gaseous SiMe(NMe2)3, name: tris(dimethylamino)(methyl)silane by ωB97M-V without VV10//ωB97X-D3(BJ) => dipole moment 0.32 D
gaseous AlMe2Br, name: bromodimethylaluminium by ωB97M-V without VV10//ωB97X-D3(BJ) => dipole moment 2.14 D
gaseous RhCp(CO) by ωB97X-D3(BJ) => dipole moment 2.07 D
an isolated pair of neutral Sr and Au atoms, lowest electronic state found, positive if the Au end is positive by scalar-relativistic r2SCAN => dipole moment (2.4 Å apart) -1.98 D
gaseous SeCl(OSiMe3) by PBE0-D3(BJ) => dipole moment 2.24 D, HOMO energy -6.44 eV, computed HOMO-LUMO gap 4.54 eV, zero-point energy 306.0 kJ/mol, standard entropy at 298 K 450 J/(mol K), harmonic wavenumber of the strongest infrared band 877 cm-1
gaseous Ru(C6H6)(chd), chd: 1,3-cyclohexadiene by PBE0-D3(BJ) => dipole moment 1.79 D, HOMO energy -5.39 eV, computed HOMO-LUMO gap 5.12 eV, zero-point energy 597.6 kJ/mol, standard entropy at 298 K 427 J/(mol K)
gaseous AuMe(CO) by PBE0-D3(BJ) => dipole moment 1.65 D, HOMO energy -7.47 eV, computed HOMO-LUMO gap 5.61 eV, zero-point energy 114.2 kJ/mol, standard entropy at 298 K 311 J/(mol K), harmonic wavenumber of the strongest infrared band 2217 cm-1
gaseous SiEtF3 by PBE0-D3(BJ) => dipole moment 2.58 D, HOMO energy -9.52 eV, computed HOMO-LUMO gap 9.19 eV, zero-point energy 197.6 kJ/mol, standard entropy at 298 K 353 J/(mol K), harmonic wavenumber of the strongest infrared band 883 cm-1
an isolated pair of neutral N and Kr atoms, lowest electronic state found, positive if the Kr end is positive by scalar-relativistic r2SCAN => dipole moment (0.4 Å apart) -0.77 D, dipole moment (0.45 Å apart) -0.58 D, dipole moment (0.5 Å apart) -1.91 D, dipole moment (0.6 Å apart) -3.10 D, dipole moment (0.7 Å apart) -1.10 D, dipole moment (0.8 Å apart) -0.40 D
pair of neutral Cu and Ga atoms in vacuum, lowest state found, a positive value means Ga is the positive end of the dipole by scalar-relativistic r2SCAN => dipole moment (2 Å apart) 0.17 D
gaseous MoO(OSi(OSiH3)3)F3 by ωB97X-D3(BJ) => dipole moment 2.33 D
gaseous Ir(OAc), name: (acetato)iridium by ωB97M-V without VV10//ωB97X-D3(BJ) (remark: a ground state's spin is unsure) => dipole moment 0.26 D
gaseous GaF by PBE0-D3(BJ) => dipole moment 2.36 D, HOMO energy -7.95 eV, computed HOMO-LUMO gap 6.53 eV, zero-point energy 3.6 kJ/mol, standard entropy at 298 K 228 J/(mol K), harmonic wavenumber of the strongest infrared band 610 cm-1
gaseous RuMe(CO)2, name: dicarbonyl(methyl)ruthenium by ωB97M-V without VV10//ωB97X-D3(BJ) => dipole moment 2.04 D
gaseous CoH(CO)4, name: tetracarbonylhydridocobalt by ωB97M-V without VV10//ωB97X-D3(BJ) => dipole moment 0.53 D
gaseous Mo(CH3C(CH2)(CH3)N)((CH3)3CN)(N(CH3)2)2 by ωB97X-D3(BJ) (remark: a species has a lower, rearranged form) => dipole moment 0.24 D
gaseous CHCCCH by PBE0-D3(BJ) => dipole moment 0.00 D, HOMO energy -7.70 eV, computed HOMO-LUMO gap 6.77 eV, zero-point energy 99.1 kJ/mol, standard entropy at 298 K 247 J/(mol K)
gaseous Ir(acac)(chd), acac: acetylacetonato, chd: 1,3-cyclohexadiene by PBE0-D3(BJ) => dipole moment 1.60 D, HOMO energy -5.80 eV, computed HOMO-LUMO gap 4.62 eV, zero-point energy 627.4 kJ/mol, standard entropy at 298 K 499 J/(mol K), harmonic wavenumber of the strongest infrared band 1628 cm-1
gaseous Ti(C4H12AsClN2)(NMe2)Cl3 (C4H12AsClN2 has SMILES CN(C)[As](Cl)N(C)C), from the crystal with space group P21/c, 4 formula units per primitive cell by rev-vdW-DF2 => dipole moment 3.30 D, mean Ti-Cl bond length 2.315 Å, mean Ti-N bond length 2.244 Å, mean Ti-As bond length 3.150 Å
pair of neutral Cl and V atoms in vacuum, lowest state found, a positive value means V is the positive end of the dipole by scalar-relativistic r2SCAN => dipole moment (1.8 Å apart) 2.08 D, dipole moment (2 Å apart) 2.90 D
pair of neutral S and Ba atoms in vacuum, lowest state found, a positive value means Ba is the positive end of the dipole by scalar-relativistic r2SCAN => dipole moment (1.2 Å apart) 1.79 D, dipole moment (1.3 Å apart) 1.67 D, dipole moment (1.4 Å apart) 1.85 D, dipole moment (1.5 Å apart) 1.84 D, dipole moment (1.6 Å apart) 1.40 D, dipole moment (1.8 Å apart) 2.97 D
gaseous PtI4, name: platinum tetraiodide by ωB97M-V without VV10//ωB97X-D3(BJ) => dipole moment 0.01 D
gaseous triplet NiO(PF3)3 by ωB97X-V (remark: a species has a lower, rearranged form; a species is a high-lying triplet, not what would really form) => dipole moment 2.62 D
gaseous GeMe3(StBu) by PBE0-D3(BJ) => dipole moment 1.77 D, HOMO energy -6.34 eV, computed HOMO-LUMO gap 6.03 eV, zero-point energy 614.5 kJ/mol, standard entropy at 298 K 503 J/(mol K), harmonic wavenumber of the strongest infrared band 843 cm-1
gaseous SiH2(PH3) by PBE0-D3(BJ) => dipole moment 3.55 D, HOMO energy -6.01 eV, computed HOMO-LUMO gap 5.19 eV, zero-point energy 109.8 kJ/mol, standard entropy at 298 K 283 J/(mol K), harmonic wavenumber of the strongest infrared band 2021 cm-1
gaseous SnClBr, name: bromochlorotin by ωB97M-V without VV10//ωB97X-D3(BJ) => dipole moment 3.06 D
pair of neutral He and In atoms in vacuum, lowest state found, a positive value means In is the positive end of the dipole by scalar-relativistic r2SCAN => dipole moment (0.3 Å apart) 0.27 D, dipole moment (0.35 Å apart) 0.28 D, dipole moment (0.4 Å apart) 0.25 D, dipole moment (0.45 Å apart) 0.19 D, dipole moment (0.5 Å apart) 0.10 D, dipole moment (0.6 Å apart) -0.22 D
gaseous Y(vinyl)Cl2, name: dichloro(vinyl)yttrium by ωB97M-V without VV10//ωB97X-D3(BJ) => dipole moment 3.12 D
gaseous TaF5(CO) by PBE0-D3(BJ) => dipole moment 1.95 D, HOMO energy -11.61 eV, computed HOMO-LUMO gap 9.05 eV, zero-point energy 48.6 kJ/mol, standard entropy at 298 K 409 J/(mol K), harmonic wavenumber of the strongest infrared band 657 cm-1
gaseous NbPhCl4 by PBE0-D3(BJ) => dipole moment 2.65 D, HOMO energy -7.69 eV, computed HOMO-LUMO gap 3.93 eV, zero-point energy 250.9 kJ/mol, standard entropy at 298 K 484 J/(mol K), harmonic wavenumber of the strongest infrared band 401 cm-1
gaseous NbF4(OiPr) by PBE0-D3(BJ) => dipole moment 5.21 D, HOMO energy -9.83 eV, computed HOMO-LUMO gap 7.51 eV, zero-point energy 281.5 kJ/mol, standard entropy at 298 K 467 J/(mol K), harmonic wavenumber of the strongest infrared band 689 cm-1
gaseous FeMe2, name: dimethyliron by ωB97M-V without VV10//ωB97X-D3(BJ) => dipole moment 0.30 D